DFT results

formula	case	method	remark	result
the Hf vacancy on Hf/Si-terminated CuAl2-type Hf2Si(101)	ideal cut, lowest-energy termination	PBEsol + transition-state theory with r2SCAN vibrations	the same calculation in r2SCAN missed its lab check on pure metals' adatoms; this ideal face wouldn't be stable in equilibrium; the path runs obliquely to this direction	lg D_defect (D in cm²/s, 300 °C, ⊥ [-1-11]) -22.5; log10 of the surface mass-transport diffusivity δD (cm³/s) at 100 °C across [-1-11], stoichiometric crystal -51.7; log10 of the surface mass-transport diffusivity δD (cm³/s) at 300 °C across [-1-11], stoichiometric crystal -37.0; log10 of the surface mass-transport diffusivity δD (cm³/s) at 400 °C across [-1-11], stoichiometric crystal -32.9
second transition state in the aqueous cleavage of the Si-F bond of Si(OSiH3)3-F (a cluster model of fluorinated SiO2) by water (helped by NH3)	3 further explicit waters, etchant at 1 mol/L, associative path; at this point: H transfer	ωB97M-V/SMD//B3LYP-D4	-	Si-F WBO (bond to leaving group) 0.46; IAO atomic charge at the Si centre 1.90 e; intrinsic atomic orbital (IAO) charge of the departing fluorine -0.62 e
an O vacancy holding one H in amorphous In-Ga-Zn oxide (In:Ga:Zn = 3:2:1)	charge +1, with H bonded to Ga at 1.64 Å, Zn at 1.89 Å, and 2.64 Å from the nearest O	r²SCAN	a learned potential made the glass; this method's wavenumbers just missed their lab check	top harmonic frequency among the H vibrations 1580 cm⁻¹; Bader charge of H -0.46 e
TiF* dissociation to Ti* and F* on γ-TiAl(110) with Al termination	-	rev-vdW-DF2	this method missed its lab check	activation energy from the adsorbed reactant 1.03 eV
intermediate in the gas-phase ligand-exchange reaction TaI5 + AlH(CH3)2 → TaHI4 + Al(CH3)2I	spin singlet, original and newly formed bonds coexisting	ωB97X-D3(BJ)	-	Ta-I bond length (bond that breaks during the reaction) 2.86 Å; Mayer bond order of the reaction's scissile Ta–I bond 0.70; Al-H bond length (bond that breaks during the reaction) 1.72 Å; Mayer bond order of the reaction's scissile Al–H bond 0.33; r_Ta–H (bond formed during the reaction) 1.86 Å; Mayer bond order of the new Ta–H bond made by the reaction 0.54
junction of two (111)-oriented face-centered cubic iridium crystals separated by 2 atomic planes of (110)-oriented body-centered cubic tungsten	lowest layer named first, shared in-plane supercell holding 15:14:15 surface cells, peak strain 1.8%, angle between close-packed rows across the lower interface 11°, across the upper 11°, metal on the two sides in twinned orientations	GGA-PBEsol	the same calculation in r2SCAN missed its lab check; an idealized interface	W/upper Ir interface work of adhesion 5.73 J/m2
wurtzite AlN with Mg on 4.17% of the cation sites and Hf on 4.17% of the cation sites	stress-free, one quasi-random Al44Mg2Hf2N48 cell, uniform polarization reversal through the layered hexagonal structure	r2SCAN+rVV10	-	average relative displacement of anions and cations on polarization reversal 1.163 Å; average effective charge carried by an anion during switching -2.98 e
interstitial F in amorphous Ga-Zn oxide (Ga:Zn = 2:1)	at a site where it rests at charge -1 as a fluoride ion, with F bonded to Ga at 1.93 Å, Ga at 1.99 Å, Fermi level at the conduction band minimum, against ½F2	HSE06 (relaxed in HSE06)	a learned potential made the glass; not checked against measurements; one site in one model	defect formation energy, q = -1 -3.48 eV